First-principles data

At the PET-OMat-S (machine-learned potential) level, NbAg4 (space group R-3m) shows a ΔHf of 0.1 eV per atom.
According to RPA@r2SCAN, Mg2NiCd intermetallic (space group No. 225) has a ΔHf of -0.1 eV per atom.
At the HSE06 level, Cs1 O8 Sc1 Se2 (space group No. 164) shows a ΔHf of -1.6 eV per atom.
At the MACE-MPA-0 (machine-learned potential) level, MoMnNi6 (space group P-6m2) shows an elastic stiffness constant C44 of 72.19 GPa, a Voigt-Reuss-Hill Poisson ratio ν_VRH of 0.310, a longitudinal wave velocity of the polycrystalline aggregate of 6.037 km s⁻¹, a vt (polycrystal) of 3.170 km s⁻¹ and a Debye characteristic temperature from elastic data of 465.1 K.